{"formula": "Y2ZnSnO6", "sg": "C2/m", "xc": "DFT (LDA)", "theoretical electronic band gap [eV]": 2.77}
{"formula": "Zr4PtCu", "sg": "I422", "case": "-1% biaxial strain in the (100) plane", "xc": "BEEF-vdW", "DOS near EF (about ±0.2 eV) [states/eV per atom]": 1.119, "strain energy Es [meV per atom]": 1.816, "average in-plane stress (σxx + σyy)/2 (tensile > 0) [GPa]": -1.385}
{"formula": "KAlS2", "sg": "C2", "xc": "r²SCAN0", "theoretical electronic band gap [eV]": 5.38}
{"formula": "YZnIn", "sg": "P-6m2", "xc": "PET-MAD-S 1.6 (machine-learned potential)", "Voigt–Reuss–Hill shear modulus [GPa]": 46.65, "E_VRH [GPa]": 112.6, "energy relative to the C2/m phase [meV per atom]": 9.84, "Poisson's ratio (Hill)": 0.207, "longitudinal wave velocity of the polycrystalline aggregate [km s⁻¹]": 4.373, "polycrystalline transverse sound velocity [km s⁻¹]": 2.658}
{"formula": "Ni4SnSb", "sg": "P4mm", "xc": "r²SCAN+rVV10", "mean atomic volume [Å³ per atom]": 14.0}
{"formula": "LiPtPd2", "sg": "P4/mmm", "case": "on the lattice of MgPtPd2", "xc": "PET-OMat-S (machine-learned potential)", "c44 [GPa]": 55.67, "Poisson's ratio (Hill)": 0.356, "longitudinal wave velocity of the polycrystalline aggregate [km s⁻¹]": 3.535, "polycrystalline transverse sound velocity [km s⁻¹]": 1.673, "ΘD (elastic) [K]": 224.5}
{"formula": "RaPtCl6", "sg": "R-3m", "case": "+0.75% biaxial strain in the (0001) plane", "xc": "PET-MAD-S 1.6 (machine-learned potential)", "mean atomic volume [Å³ per atom]": 27.7}
{"formula": "MnFeCo3Ni3", "sg": "P4mm", "case": "+3.6% biaxial strain in the (001) plane", "xc": "DFT-PBEsol", "mean atomic volume [Å³ per atom]": 10.9}
{"formula": "NiTa2Se6", "sg": "C2/m", "case": "at 2 GPa", "xc": "optPBE-vdW", "DOS near EF (about ±0.2 eV) [states/eV per atom]": 0.202}
{"formula": "ZnHfN2", "sg": "P3m1", "xc": "r²SCAN+D3(BJ)-ATM", "theoretical electronic band gap [eV]": 2.64}
{"formula": "Nb2Sn3SSe9", "sg": "P3m1", "xc": "rev-vdW-DF2", "DOS near EF (about ±0.4 eV) [states/eV per atom]": 0.320}
{"formula": "Sr4Hf3O10", "sg": "I4/mmm", "case": "+1% biaxial strain in the (110) plane, other dimensions held", "xc": "DFT (r2SCAN)", "mean nearest-neighbour distance [Å]": 2.208, "min. Hf–1NN distance [Å]": 2.060, "largest Hf–ligand distance in the first coordination shell [Å]": 2.095}
{"formula": "NiPdAu7", "sg": "P-31m", "xc": "PET-OMat-S (machine-learned potential)", "mean atomic volume [Å³ per atom]": 16.9}
{"formula": "LiLa2RuO6", "sg": "C2/m", "case": "-2.4% biaxial strain in the (001) plane", "xc": "hybrid DFT (HSE06)", "largest La–ligand distance in the first coordination shell [Å]": 2.483, "strain perpendicular to the (001) plane [%]": 1.702}
{"formula": "OsRuRh8", "sg": "P2/m", "case": "-3% biaxial strain in the (100) plane", "xc": "DFT-PBEsol", "mean atomic volume [Å³ per atom]": 13.0}
{"formula": "Cs2SiAsP", "sg": "Ima2", "xc": "PET-OMAD-S (machine-learned potential)", "min. optical phonon freq. at Γ (imag. as negative) [1/cm]": 32.47}
{"formula": "ZrPd6Ga", "sg": "Amm2", "case": "+1.5% biaxial strain in the (001) plane, other dimensions held", "xc": "DFT (r2SCAN)", "DOS near EF (about ±0.4 eV) [states/eV per atom]": 0.405, "strain energy Es [meV per atom]": 8.226, "average in-plane stress (σxx + σyy)/2 (tensile > 0) [GPa]": 5.516}
{"formula": "PbO2", "sg": "C2/m", "experiment": "PbO2 (tetragonal, P42/mnm): formation enthalpy = -277.4 kJ/mol, or -0.9584 eV/atom (298 K)", "xc": "TM", "remark": "doubtful: it includes the strain energy of another functional's geometry", "formation energy from the elements [eV/atom]": -0.92}
{"formula": "Mn2SbN", "sg": "P-6m2", "xc": "DFT (r2SCAN)", "remark": "not the ground state", "ρ_calc [g/cm³]": 6.813, "mean nearest-neighbour distance [Å]": 2.372, "cell length a [Å]": 3.114, "c lattice constant [Å]": 7.130, "mean bond length between the Sb site and its 12 nearest neighbours [Å]": 3.027}
{"formula": "SiP2O7", "sg": "P63/m", "case": "+2% biaxial strain in the (0001) plane, other dimensions held", "experiment": "unstrained SiP2O7 (cubic, Pa-3): highest zone-centre phonon = 1234 cm⁻¹ (polycrystal, Ag mode, Raman spectroscopy)", "xc": "DFT-PBEsol", "remark": "without LO-TO splitting", "maximum zone-center phonon frequency (no LO-TO splitting) [1/cm]": 1238}
{"formula": "Ba2GaSe", "sg": "Cmcm", "case": "+3% shear strain between [100] and [001]", "xc": "PET-MAD-S 1.6 (machine-learned potential)", "strain energy Es [meV per atom]": 3.029, "shearing stress (τ) [GPa]": 0.862}
{"formula": "Mg2YbWO6", "sg": "R3", "xc": "HSE06+BSE", "ground-state direct-exciton binding energy [eV]": 1.258, "optical gap (lowest bright exciton) [eV]": 3.937, "RI at 589 nm (incl. excitons)": 2.143}
{"formula": "NaZrPO5", "sg": "C2/c", "xc": "GAM", "remark": "doubtful", "electron effective mass [m_0]": 1.64}
{"formula": "Ni4CoSn", "sg": "C2/m", "xc": "SevenNet-0 (machine-learned potential)", "min. optical phonon freq. at Γ (imag. as negative) [1/cm]": 117.9}